Calculated properties

rhombohedral TiAg2I6O18 (R-3, rhombohedral) | r2SCAN shifted to the HSE06 gap | refractive index for 589 nm light polarised normal to the c axis 2.19 | RI at 589 nm (along c) 2.21
monoclinic NiCs2AtO6 (C2/m, monoclinic) | r2SCAN+U shifted to the HSE06 gap | n (λ = 589 nm, E at 13° to a) 1.85 | refractive index along the b axis at 589 nm 1.88 | refractive index at 11° from [001] at a wavelength of 589 nm 2.21
monoclinic RbLiHfSe3 (rubidium lithium hafnium selenide) (P2_1/m, monoclinic) | r2SCAN+rVV10 shifted to the HSE06 gap | n (λ = 589 nm, E at 19° to a) 2.44 | refractive index at 40° from [001] at a wavelength of 589 nm 2.68 | refractive index along the b axis at 589 nm 3.06
triclinic C11H9NO2Se (P-1, triclinic) | r2SCAN+rVV10 shifted to the HSE06 gap | refractive index at 50° from [001] at a wavelength of 589 nm 1.75 | n (λ = 589 nm, E at 35° to b) 1.83 | n (λ = 589 nm, E at 25° to a) 1.96
triclinic Hg3OCl2 (P-1, triclinic) | r2SCAN+rVV10 shifted to the HSE06 gap | n (λ = 589 nm, E at 43° to b) 2.08 | refractive index at 30° from [001] at a wavelength of 589 nm 2.24 | n (λ = 589 nm, E at 32° to a) 2.60
triclinic KRbSiOSeS (P-1, triclinic) | r2SCAN+rVV10 shifted to the HSE06 gap | n (λ = 589 nm, E at 33° to a) 1.79 | refractive index at 40° from [001] at a wavelength of 589 nm 1.84 | n (λ = 589 nm, E at 37° to b) 2.01
orthorhombic SnZrSeS3 (Pmn2_1, orthorhombic) | r2SCAN+rVV10 shifted to the HSE06 gap | refractive index along the a axis at 589 nm 3.62 | refractive index along the b axis at 589 nm 3.51 | RI at 589 nm (along c) 2.85
monoclinic C10H16ClN (P2_1, monoclinic) | r2SCAN+rVV10 shifted to the HSE06 gap | refractive index at 589 nm nearly normal to the bc plane 1.63 | refractive index along the b axis at 589 nm 1.63 | refractive index at 10° from [001] at a wavelength of 589 nm 1.73
rhombohedral Cs4Ce3NdS8 (cesium cerium neodymium sulfide) (R-3m, rhombohedral) | r2SCAN+rVV10 shifted to the HSE06 gap | refractive index for 589 nm light polarised normal to the c axis 2.10 | RI at 589 nm (along c) 2.02
Rb2KLiTe2 (Ibam) | r2SCAN+rVV10 shifted to the HSE06 gap | refractive index along the a axis at 589 nm 2.17 | refractive index along the b axis at 589 nm 2.15 | RI at 589 nm (along c) 2.13
monoclinic AuSbP2O8 (C2/m, monoclinic) | r2SCAN shifted to the HSE06 gap | refractive index along the b axis at 589 nm 1.70 | n (λ = 589 nm, E at 31° to a) 1.70 | refractive index at 42° from [001] at a wavelength of 589 nm 1.78
SrAsF5 (Pbcm) | r2SCAN shifted to the HSE06 gap | refractive index along the a axis at 589 nm 1.57 | refractive index along the b axis at 589 nm 1.57 | RI at 589 nm (along c) 1.63